DFT results

r²SCAN predicts that Sr2InGe (Amm2) has a magnitude of the Ge quadrupole coupling constant of 22.6 MHz and a highest pure quadrupole resonance frequency of germanium of 3.60 MHz.

r²SCAN+U predicts that Ba6Y2Co4O15 (P2/c) has a stiffness coefficient c11 of 165 GPa, a stiffness coefficient c12 of 59.2 GPa, a stiffness coefficient c13 of 68.9 GPa, a stiffness coefficient c22 of 163 GPa, a stiffness coefficient c23 of 55.3 GPa and a stiffness coefficient c33 of 137 GPa.

r²SCAN+rVV10 predicts that Cs2KCl3 (P-3m1) has a m_e* of 0.43 m₀.

r²SCAN predicts that Yb5Rh4Ge10 (P4/mbm) has a volume of 18.9 Å3/atom.

r²SCAN gives CrCo2Ni9 (P4/mmm) a CIE 1976 lightness of 85, an a* value of 1, a CIELAB yellow-blue coordinate b* of 2 and a C* value in CIELAB color space of 2.

r²SCAN predicts that SrCuAs (P6_3/mmc) has an EFG V_zz (Sr) of -1.87 ×10²¹ V/m², an EFG asymmetry (Sr) of 0.00, a magnitude of the Sr quadrupole coupling constant of 13.8 MHz, a highest pure quadrupole resonance frequency of strontium of 2.30 MHz, an EFG V_zz (Cu) of 10.8 ×10²¹ V/m² and an EFG asymmetry (Cu) of 0.00.

r²SCAN+U+rVV10 predicts that CsRbFe2Cl8 (C2/m) has an EFG V_zz (Cs) of -7.67 ×10²¹ V/m², an EFG asymmetry (Cs) of 0.78, a magnitude of the Cs quadrupole coupling constant of 0.636 MHz, a highest pure quadrupole resonance frequency of cesium of 0.127 MHz, an EFG V_zz (Rb) of -4.31 ×10²¹ V/m² and an EFG asymmetry (Rb) of 0.55.

r²SCAN predicts that Fe2WSi (P4/mmm) has a density of states at the Fermi energy of 0.25 per eV per atom.

r²SCAN gives Y2Pt4GaAl3 (P-4m2) a N(E_F) with SOC of 0.49 per eV per atom.

r²SCAN+rVV10 predicts that LiTlMg2Cl6 (C2/c) has a Tl 6s orbital occupancy per atom of 2.0, a centre of gravity of the occupied Tl 6s states with respect to the top of the valence band of -2.80 eV, a Tl 6p orbital occupancy per atom of 0.8, a Cl 3p orbital occupancy per atom of 5.7 and a centre of gravity of the occupied Cl 3p states with respect to the top of the valence band of -2.16 eV.

r²SCAN+rVV10 gives K3PaU3S8 (R-3m) a minimum Pa–S interatomic distance of 2.75 Å, a minimum U–S interatomic distance of 2.82 Å and a minimum K–S interatomic distance of 3.18 Å.

r²SCAN gives Sc3MgZn4 (I4/mmm) (remark: metallic, and in good metals electrons carry most of the heat) an electronic contribution to the thermal conductivity at 300 K (Wiedemann–Franz law) of 29 W m⁻¹ K⁻¹, a bulk/shear modulus ratio of 1.53, a longitudinal sound velocity of 5.44 km s⁻¹, a S-wave velocity V_S of 3.22 km s⁻¹, a Debye sound velocity v_D of 3.56 km s⁻¹, a Debye temperature T_D of 405 K and a lower limit of lattice thermal conductivity of 0.96 W m⁻¹ K⁻¹.

r²SCAN gives Zr3SnC (Cmcm) (remark: metallic, and in good metals electrons carry most of the heat) a bulk/shear modulus ratio of 1.72, a longitudinal sound velocity of 5.78 km s⁻¹, a S-wave velocity V_S of 3.31 km s⁻¹, a Debye sound velocity v_D of 3.68 km s⁻¹, a Debye temperature T_D of 410 K and a lower limit of lattice thermal conductivity of 0.97 W m⁻¹ K⁻¹.

r²SCAN gives ScTi2PtN (I4/mcm) an interband ε_2 at 0.5 eV of 31, an interband ε_2 at 0.75 eV of 35, an interband ε_2 at 1 eV of 30, an interband ε_2 at 1.25 eV of 27, an interband ε_2 at 1.5 eV of 23 and an interband ε_2 at 2 eV of 24.

r²SCAN+U predicts that Ba3MnPu2O9 (P-3m1) has an E_hull of 28 meV per atom, a calculated density of 7.85 g/cm³ and a spin-orbit-corrected formation energy per atom of -3.162 eV atom⁻¹.

r²SCAN+rVV10 shifted to the HSE06 gap gives Na2CdGe2Se6 (Cc) a calculated absorption onset relative to the band gap of 0.14 eV, an E_onset (direct absorption, α = 10/μm) of 3.11 eV, a 589 nm absorption coefficient due to k-conserving transitions of 0.00 per μm and a theoretical maximum power conversion efficiency of a 0.5 μm thick solar cell from direct absorption of 10.5 %.